At the r²SCAN on r²SCAN+rVV10 geometries level, a C atom (bonded to 3 H and C; C-C 1.52 Å) of intact adsorbed ZnEt2 on bare β-Si3N4(10-10) (coverage 0.76 per nm²) (remark: at best metastable, as a reacted form is lower) shows a ground-state Bader charge of C of 0.01 e, a QTAIM charge of C in the presence of the core hole, including the hole's charge of -1.10 e and an extra electrons in the adsorbate's Bader volumes with the core hole relative to the ground state (overestimate of charge transfer) of 0.15.
At the LAK on r²SCAN geometries level, a Ga atom (bonded to 5 O; 3.96 Å from the defect) (the lower in coupling of 2 such) at an O vacancy (charge +2; the missing O was bonded to 4 In; nearest metals In at 2.2 Å, In at 2.4 Å, In at 2.6 Å, In at 2.7 Å and In at 3.5 Å) in amorphous InGaO_x (In/Ga = 2/1) (remark: such values missed their lab check; a learned potential made the glass) shows a C_Q(⁷¹Ga) of -28.1 MHz.
At the RPBE on rescaled rev-vdW-DF2 geometries level, subsurface interstitial O under the Rh(100) surface (the most weakly bound atom of an adsorbed layer of 5.2 O atoms/nm² (3 per cell), with the others left on the surface, most stable site up to 2.15 Å deep) (remark: the same calculation in rev-vdW-DF2 missed its lab check on pure metals) shows a ΔE relative to on-surface O of 1.48 eV.
At the r²SCAN level, a complex of a S substitutional on O and an Y substitutional on Hf in baddeleyite-type hafnium dioxide (charge state +1, at the O site coordinated by 3 Hf at 2.04–2.14 Å) (remark: such values missed their lab check, which had only other elements) shows a Hf 4f binding energy shift relative to defect-free bulk in the initial-state approximation (single atom 2.6 Å from the defect centre) of 0.25 eV, a Hf 4f binding energy shift relative to defect-free bulk in the initial-state approximation (single atom 2.7 Å from the defect centre) of 0.19 eV, a Hf 4f binding energy shift relative to defect-free bulk in the initial-state approximation (single atom 3.4 Å from the defect centre) of 0.23 eV, a Hf 4f binding energy shift relative to defect-free bulk in the initial-state approximation (single atom 3.7 Å from the defect centre) of 0.30 eV and a Hf 4f binding energy shift relative to defect-free bulk in the initial-state approximation (single atom 4.0 Å from the defect centre) of 0.41 eV.